a-InGaZnO4 at a low density of 5.24 g/cm³, O atom (neighbours Ga at 1.93 Å (which has 4 O), In at 2.20 Å (5 O), In at 2.26 Å (5 O), In at 2.28 Å (5 O); 2.64 Å from the defect) at an O vacancy holding one H (charge -1; as H on metal; the missing O was bonded to 2 In and 1 Ga; nearest metals Ga at 1.8 Å, In at 2.2 Å, In at 2.5 Å, Ga at 3.2 Å and In at 3.5 Å) | HSE06 on r2SCAN geometries (remark: such values missed their lab check; a learned potential made the glass; metals trap two of the electrons, and in HSE06 such forms are almost never as stable as charge +1; includes a lasting rearrangement of the glass; the sign means little, as η is near 1) | nuclear quadrupole coupling constant C_Q of ¹⁷O: 2.34 MHz | quadrupolar asymmetry parameter ηQ: 0.91